## amorphous InGaZnO4 of low density (5.24 g/cm³), O atom (bonded to 1 In, 1 Ga and 1 Zn; 3.98 Å from the defect) at interstitial H (charge +1; as a hydroxyl; nearest metals Ga at 2.3 Å, Zn at 2.6 Å, In at 2.6 Å, Zn at 3.1 Å and Zn at 3.4 Å)
r²SCAN results
remark: such values missed their lab check; a learned potential made the glass
quadrupole coupling C_Q of ¹⁷O: 4.11 MHz
field-gradient asymmetry η: 0.80

## amorphous In-Ga-Zn-O (In:Ga:Zn = 2:2:1), Zn atom (bonded to 5 O; 2.51 Å from the defect) at interstitial H (charge -1; as a hydroxyl; nearest metals Zn at 2.5 Å, In at 2.6 Å, In at 2.6 Å, Zn at 2.9 Å and Ga at 3.0 Å)
r²SCAN results
remark: not checked against measurements; a learned potential made the glass; metals trap two of the electrons, and in HSE06 such forms are almost never as stable as charge +1; includes a lasting rearrangement of the glass; without the cell's charged background, about 0.2 eV higher per unit of positive charge; with the core hole its sign may differ
initial-state Zn 1s binding-energy shift (relative to its element's mean in the defect-free film): -0.10 eV
initial-state Zn 1s binding-energy shift (relative to the same atom without the defect): -0.11 eV